Simulation summary

| formula | system | functional | result |
|---|---|---|---|
| bare wurtzite ZnO(10-10) | recoil ejection of O from the surface, kick along the outward normal to the O atom, which has 4 O-Zn bonds to the surface and lies 0.99 Å below the highest atom, 1.34 nm² cell at 0 K, one trajectory after a recoil of 8.016 eV | r2SCAN molecular dynamics | force pulling the O back (at 5.56 fs) 1.53 eV/Å; force pulling the O back (at 11.4 fs) 1.76 eV/Å; force pulling the O back (at 16.59 fs) 3.31 eV/Å; force pulling the O back (at 23.8 fs) 3.74 eV/Å; force pulling the O back (at 33.14 fs) 1.84 eV/Å; force pulling the O back (at 42.72 fs) 1.43 eV/Å |
| initially bare cubic TaN(100), then modified (N replaced by O: 5.2 per nm²) | recoil ejection of O from the surface, 0.77 nm² slab at 0 K, outermost O with 2 bonds to substrate Ta, launched at 9.127 eV along the outward normal, single run | r2SCAN molecular dynamics | force pulling the O back (at 5.32 fs) 5.73 eV/Å; force pulling the O back (at 11.77 fs) 5.27 eV/Å; force pulling the O back (at 20.36 fs) 2.23 eV/Å; force pulling the O back (at 29.19 fs) 1.43 eV/Å; force pulling the O back (at 43.96 fs) 0.62 eV/Å; force pulling the O back (at 58.46 fs) 0.33 eV/Å |
| clean Ge(100)-p(2×2) buckled-dimer surface after addition of 0.8 O atoms per nm² | recoil ejection of O from the surface, 1.28 nm² slab at 0 K, outermost O with 2 bonds to substrate Ge, launched at 7.036 eV along the outward normal, single run | r2SCAN molecular dynamics | force pulling the O back (at 5.98 fs) 3.35 eV/Å; force pulling the O back (at 12.84 fs) 4.35 eV/Å; force pulling the O back (at 20.2 fs) 3.27 eV/Å; force pulling the O back (at 32.3 fs) 1.00 eV/Å; force pulling the O back (at 47.17 fs) 0.59 eV/Å; force pulling the O back (at 64.37 fs) 0.35 eV/Å |
| rearranged form of bare monoclinic ZrO2(001) | recoil ejection of O from the surface, kick along the outward normal to the O atom, which has 3 O-Zr bonds to the surface and lies 1.62 Å below the highest atom, 1.07 nm² cell at 0 K, one trajectory after a recoil of 12.44 eV | r2SCAN molecular dynamics | force pulling the O back (at 4.45 fs) 2.20 eV/Å; force pulling the O back (at 9.11 fs) 3.27 eV/Å; force pulling the O back (at 13.29 fs) 4.60 eV/Å; force pulling the O back (at 19.02 fs) 4.74 eV/Å; force pulling the O back (at 25.66 fs) 2.63 eV/Å; force pulling the O back (at 31.9 fs) 2.46 eV/Å |